[DFT (r2SCAN)] YPdAl (P2_1/m): number of electrons in occupied 4d states per Y atom = 2.0, occupied Y 4d band center relative to the Fermi level = -2.35 eV, number of electrons in occupied 4d states per Pd atom = 9.3, occupied Pd 4d band center relative to the Fermi level = -3.79 eV, number of electrons in occupied 3p states per Al atom = 2.3, occupied Al 3p band center relative to the Fermi level = -2.68 eV
[DFT (r2SCAN)] B2 nickel monosilicide (Pm-3m): number of electrons in occupied 3d states per Ni atom = 8.9, occupied Ni 3d band center relative to the Fermi level = -3.42 eV, number of electrons in occupied 3p states per Si atom = 2.9, occupied Si 3p band center relative to the Fermi level = -6.22 eV
[r²SCAN+rVV10] C7H7N5S (C2/c): number of electrons in occupied 3p states per S atom = 4.4, normalized first moment of the occupied S 3p projected density of states about the VBM = -1.40 eV
[DFT (r2SCAN)] PbZnF6 (R-3): number of electrons in occupied 2p states per F atom = 5.6, normalized first moment of the occupied F 2p projected density of states about the VBM = -2.08 eV
[DFT (r2SCAN)] ScCu2Ga2 (P4/nmm): number of electrons in occupied 3d states per Sc atom = 1.8, occupied Sc 3d band center relative to the Fermi level = -1.74 eV, number of electrons in occupied 3d states per Cu atom = 9.7, occupied Cu 3d band center relative to the Fermi level = -3.52 eV, number of electrons in occupied 4s states per Ga atom = 1.2, occupied Ga 4s band center relative to the Fermi level = -6.81 eV
[DFT (r2SCAN)] Ba3LaAu2Ga6 (P6/mmm): number of electrons in occupied 5d states per Au atom = 9.7, occupied Au 5d band center relative to the Fermi level = -4.57 eV, number of electrons in occupied 4s states per Ga atom = 1.2, occupied Ga 4s band center relative to the Fermi level = -6.15 eV, number of electrons in occupied 4p states per Ga atom = 2.5, occupied Ga 4p band center relative to the Fermi level = -2.07 eV
[r²SCAN+rVV10] ordered CsGe0.5Si0.5Te2 (Fddd): number of electrons in occupied 5s states per Te atom = 1.8, normalized first moment of the occupied Te 5s projected density of states about the VBM = -10.89 eV, number of electrons in occupied 5p states per Te atom = 4.5, normalized first moment of the occupied Te 5p projected density of states about the VBM = -2.37 eV
[r²SCAN+U] Suzuki phase Na6MnCl8: number of electrons in occupied 3d states per Mn atom = 5.2, normalized first moment of the occupied Mn 3d projected density of states about the VBM = -2.62 eV, number of electrons in occupied 3p states per Cl atom = 5.7, normalized first moment of the occupied Cl 3p projected density of states about the VBM = -1.99 eV